c-diindium trioxide, complex of titanium on the indium site and carbon on the oxygen site (TiIn–CO), charge +2, spin 1/2, on the In site with 6 O at a mean 2.19 Å, about C1 symmetry, nucleus: In with 5 O at 2.13 to 2.22 Å and 1 C at 2.46 Å, 2.46 Å from the atom with the most spin; HSE; quadrupole coupling eQVzz/h of ¹¹⁵In 140 MHz; field-gradient asymmetry η 0.71; net spin on the atom (in its Voronoi cell) 0.048 electrons; net s spin on the atom (in its PAW sphere) 0.012 electrons; net p spin on the atom (in its PAW sphere) 0.021 electrons; net d spin on the atom (in its PAW sphere) 0.010 electrons